Simulation summary

## amorphous In-Ga-Zn-O (In:Ga:Zn = 3:2:1), Zn atom (bonded to 5 O at 1.92 to 2.46 Å), defect-free, melt-quenched sample 4
LAK on r2SCAN geometries results
remark: such values missed their lab check; a learned potential made the glass
⁶⁷Zn C_Q: -27.7 MHz

## atomic H adsorbed on Al-terminated θ-CuAl2(001) precovered with 2.2 hfac per nm², 1.83 nm² cell, hfac: hexafluoroacetylacetonate
rev-vdW-DF2 results
remark: the layer rearranges into a lower form than its reference; the search may have missed a lower arrangement of the layer
nearest-neighbour H_ads–Al_surf distance: 1.70 angstrom

## Sc atom migration along the coincidence-matched Rh(111)/TiN(111) heterointerface with Ti-terminated TiN, 16:13 coincidence cell, rotation angle 13.9°, TiN strained by -0.4% and -0.4%
PBEsol results
remark: the same calculation in r2SCAN missed its lab check; an idealized interface; metastable, as the host can rebuild around the defect
energy of the Sc_Rh–V_Rh pair relative to the most stable Sc state there: 1.38 eV

## α-quartz SiO₂, osmium incorporated on the silicon sublattice (Os_Si), charge -1, spin 3/2, about C2 symmetry, nucleus: O with 1 Si at 1.60 Å and 1 Os at 1.94 Å, 1.94 Å from the atom with the most spin, mean of 2 alike
HSE06 results
remark: the sign means little, as η is near 1
quadrupolar coupling constant χ of oxygen-17: -3.90 MHz
η: 0.98

## sublimation 1/2 Al2(C11H23NO3)2(Me)2(s) → AlC12H26NO3(g) (C11H23NO3 has SMILES COCCN(CC(C)(C)[O-])CC(C)(C)[O-]), crystal of discrete molecules packed in P1̄, 1 f.u. in the primitive cell
rev-vdW-DF2 results
remark: this method missed its lab check on differences between like compounds; this functional's sublimation energies depend on the pseudopotentials
ΔE_sub (static, no vibrations): 188.7 kJ/mol
ΔH_subl at T = 298 K: 181.8 kJ/mol

## dissociation of adsorbed SiCl₄ into adsorbed SiCl₃ and adsorbed Cl on the Si-terminated (110) surface of Mo₃Si precovered with 4.4 Cl per nm², lateral cell area: 1.35 nm²
r2SCAN+rVV10//rev-vdW-DF2 results
remark: the same calculation in rev-vdW-DF2 missed its lab check on clean surfaces' barriers; DFT didn't follow the whole path; it binds differently on the clean surface; the clean surface's value is doubtful
difference in gas-referenced transition-state energy between the covered and clean surfaces (covered − clean): -0.15 eV

## bare tetragonal SrTiO3(001), TiO2-ended, ordered monolayer of the phosphonic acid C6H7O3P (R-PO(OH)2 → RPO3H* + H*, R = phenyl, H* on a surface anion), 3.3 molecules/nm², 1 per cell
r2SCAN+rVV10 on rev-vdW-DF2 geometries results
remark: this kind of calculation missed its lab check; such changes were mostly too negative
Φ_coated − Φ_uncoated (step in E_vac at zero band bending): -1.05 eV

## [Co(C₆H₄O₇)(H₂O)₃]⁻ in aqueous solution, octahedral, singlet, ligand bound by 1 alcohol O and 2 carboxyl O; ligand, in any protonation state: citrate
ωB97M-V/SMD//B3LYP-D4 with no outer waters results
Co–O Wiberg bond order to the ligand's alcohol group: 0.59
lowest Wiberg bond index (WBI) among the Co–carboxyl O bonds: 0.41
maximum Co–O(carboxyl) Wiberg bond index (WBI): 0.45
smallest Wiberg bond order among the Co–OH2 bonds: 0.22
highest WBI among the Co–H2O bonds: 0.29

## pristine ruthenium (0001) substrate, Cl atom (bonded to Si, and to Ru of the surface; one of 2 alike) of intact adsorbed SiMe2Cl2, surface coverage 0.99 nm⁻²
PBEsol ΔSCF on r2SCAN+rVV10 geometries results
remark: not checked against measurements; at best metastable, as a reacted form is lower
core-level Cl 2p3/2 binding-energy shift (relative to Cl bonded to Si in gaseous SiMe2Cl2, after adding the adsorbate-free surface's work function): -0.44 eV

## TaB₂ in P6/mmm, silver incorporated on the boron sublattice (Ag_B)
r2SCAN results
QTAIM atomic charge q(Ag): -1.01 e
magnetic moment on the Ag atom: 0 μB
Ω_rel: 15.9 Å3
d_min(Ag-B): 2.03 angstrom
d_min(Ag-Ta): 2.61 angstrom

## perovskite compound LaLuO₃, single-domain Pnma film, (110) epitaxy, isotropic in-plane strain +2%, pseudocubic b ≥ a, lattice vectors held fixed, 0 K
LDA results
remark: not checked against measurements
out-of-plane differential permittivity averaged over fields from −1 to +1 MV/cm: 28.4
out-of-plane induced polarization at 1 MV/cm: 2.42 μC cm⁻²
volumetric energy storage density (ESD) at 1 MV/cm applied across the film thickness: 1.22 J/cm³

## zinc-blende CdTe in F-43m, Cl on Te's site next to interstitial H, charge 0, Cs symmetry, atom: the defect's Cl, with 3 Cd and 1 H as neighbours
r2SCAN results
Einstein wavenumber ν̃_E in the stiffest direction with the remaining atoms held fixed: 187 cm^-1
Einstein-oscillator wavenumber ν̃_E for one atom vibrating along its second-stiffest axis in an otherwise rigid lattice: 145 cm^-1
Einstein wavenumber along the softest principal axis (all other atoms fixed): 56 cm^-1

## 4H-SiC in P6₃mc, vanadium incorporated on the silicon sublattice adjacent to scandium incorporated on the silicon sublattice, most stable geometry for each charge state
DD-r2SCAN results
remark: not checked against measurements
relaxation volume ΔV_rel of the -1 charge state, Fermi energy at the valence band edge: 13.7 Å3
Ω_rel for q = -1 with E_F at the conduction-band minimum: 13.2 Å3
gradient of formation energy against tensile biaxial strain, (001) plane, charge -1, p-type limit (E_F at VBM): -383 meV/%
strain derivative of the defect formation energy for uniaxial stress along [100] (tensile strain positive), charge state -1, E_F at the VBM, minimum over defect orientations: -173 meV/%
upper limit over orientations of the formation energy vs. tensile strain slope, uniaxial stress along [100], charge -1, Fermi energy at the valence band edge: -122 meV/%

## reaction Ti(CH3CH(CH3)O)4* → Ti(CH3CH(CH3)O)3(CH3C(CH3)O)* + H* on Si/Ti-terminated Ti5Si3(0001)
harmonic transition-state theory on rev-vdW-DF2 results
remark: this method missed its lab check on barriers; the program warned about an electronic state
log10 of the forward rate coefficient in s⁻¹ at 200 °C: 8.6
log10 of the forward rate coefficient in s⁻¹ at 300 °C: 9.4
log10 of the forward rate coefficient in s⁻¹ at 400 °C: 9.9
log10 of the reverse reaction rate per site in s⁻¹ at unit coverages and 300 °C: 4.9
base-10 logarithm of the reactive sticking coefficient at 300 °C: 0.0

## AlN in P6₃mc, interstitial Be atom at an edge-type threading dislocation (a-type), Burgers vector 1/3⟨11-20⟩, line along [0001], glide plane (1-100), core structure: 4 ring, one defect per 10.0 Å of line
r2SCAN results
remark: this method missed its lab check in Si; the clean core has a lower form, which was corrected for
segregation energy from the bulk (charge state +2) to the dislocation core (charge state 0), Fermi level at mid-gap, sign chosen so that positive means attraction: 4.57 eV
dislocation binding energy of the defect with charge +2, positive if attractive: 2.56 eV
dislocation binding energy of the defect with charge +1, positive if attractive: 4.27 eV
dislocation binding energy of the defect with charge 0, positive if attractive: 6.54 eV

## adsorbed SiH₂I₂ on the silicon-terminated (101̄2) surface of NbSi₂ already bearing 7.8 CH₃ per square nanometer, lateral cell area: 1.53 nm²
optB88-vdW//rev-vdW-DF2 results
remark: the same calculation in rev-vdW-DF2 missed its lab check on clean surfaces; the surface itself rearranges; an adsorbed state may be short-lived; it may split as it lands; an adsorbate has partly split; may include a further rebuilding of the surface; it binds differently on the clean surface
weakening of adsorption relative to the clean surface (positive if weaker): 0.93 eV

## free-standing (001) slab of polar orthorhombic (Pca21) Hf₀.₅Zr₀.₅O₂ with 6 cation layers, P along c, Hf/Zr alternating planes, 1×2, +P face capped with 2 OH⁻ and −P face with 2 H⁺, 1×Ba_Hf and 1×V_O per 53 Å² cell, dopants in the topmost cation layer at the OH⁻-capped +P face
r2SCAN+rVV10 results
remark: not checked against measurements; includes a lasting rearrangement of the host; sensitive to the arrangement of H; the k-mesh can miss a band edge
ionization potential (IP) on the positive-polarization side: 6.76 eV
ionization energy of the negative polar surface: 5.56 eV
electron affinity E_vac − E_C on the side with positive bound polarization charge: 2.88 eV
E_ea (negatively polarised face): 1.68 eV
calculated bandgap energy (counting any surface states): 3.88 eV

## amorphous Ga-Zn oxide (Ga:Zn = 1:2), H atom (neighbours Zn at 1.58 Å (which has 3 O), Zn at 1.75 Å (3 O); nearest O at 2.56 and 2.75 Å) at interstitial H (charge -1; as H on metal; nearest metals Zn at 1.6 Å, Zn at 1.8 Å, Ga at 3.2 Å, Ga at 3.4 Å and Zn at 3.5 Å)
HSE06 on r2SCAN geometries results
remark: such values missed their lab check, which had only other elements; a learned potential made the glass; usually not the lowest form at this charge; includes a lasting rearrangement of the glass
²H quadrupole coupling constant C_Q: 0.074 MHz
quadrupole asymmetry parameter η: 0.32

## pristine (111) facet of Ir, ordered monolayer of the carboxylic acid C13H10O2 (R-COOH → RCOO* + ½ H2, R = biphenyl-4-yl)
r2SCAN+rVV10 on rev-vdW-DF2 geometries results
remark: this kind of calculation missed its lab check
optimal packing density among 3.93, 4.49 and 5.24 (lowest energy per molecule): 4.49 molecules/nm²

## pristine Mo(110) slab, band of the rock of CH3 bonded to Al (the lower in wavenumber of 2 such; one mode per cell) at the reacting site after the step AlMe3 → AlMe2* + Me*, A_cell = 1.1 nm²
rev-vdW-DF2 results
remark: not checked against measurements; the product may have lower forms
I_IR per cell (E ⊥ surface): 0.1 km/mol

## a-In-Ga-O (cation ratio In:Ga = 1:5), O atom (bonded to 3 Ga; 3.65 Å from the defect) at interstitial H (charge +1; as a hydroxyl; nearest metals Ga at 2.3 Å, Ga at 2.5 Å, Ga at 2.5 Å, Ga at 2.7 Å and Ga at 3.2 Å)
LAK on r2SCAN geometries results
remark: such values missed their lab check; a learned potential made the glass
¹⁷O quadrupolar coupling constant C_Q: 5.18 MHz

## OH-terminated α-Al₂O₃(0001) with a bridging-OH coverage of 15.3 per nm², reaction O-Al(OiPr)2* + H2O → O-Al(OH)(OiPr)* + iPrOH (co-reactant's ligand exchange; following O-H* + Al(OiPr)3 → O-Al(OiPr)2* + iPrOH; the grafted Al is bonded to one O and two OH of the surface), lateral cell area of 1.37 nm²
r2SCAN+rVV10 results
remark: this method missed its lab check on barriers
activation energy with respect to the adsorbed reactant: 0.38 eV
E_TS relative to separated reactants: -0.37 eV
reverse activation energy from the adsorbed products: 0.05 eV
E_a,overall incl. desorption (largest energy increase from any state to a later one): 0.87 eV

## clean InAs(110) surface, reaction Zn(CH3)2(g) → ZnCH3* + CH3* (dissociative adsorption; ZnCH3 goes to the As atom and CH3 to the In atom) at two bonded surface atoms (bare In and bare As), lateral cell area of 1.57 nm²
HSE06-D3(BJ)//r2SCAN+rVV10 results
remark: r2SCAN+rVV10 missed its lab check on barriers
activation energy with respect to the adsorbed reactant: 0.46 eV
E_TS relative to separated reactants: -0.48 eV
reverse barrier: 0.80 eV
overall kinetic barrier (largest cumulative energy climb between any state and a later one): 0.46 eV

## amorphous In-Ga-Zn-O (In:Ga:Zn = 1:2:1), O atom (bonded to 1 In, 1 Ga and 1 Zn; 3.75 Å from the defect) at interstitial H (charge -1; as H on metal; nearest metals Zn at 1.6 Å, Ga at 1.9 Å, Ga at 3.0 Å, Ga at 3.1 Å and Ga at 3.2 Å)
HSE06 on r2SCAN geometries results
remark: such values missed their lab check; a learned potential made the glass; usually not the lowest form at this charge
¹⁷O quadrupolar coupling constant C_Q: 6.26 MHz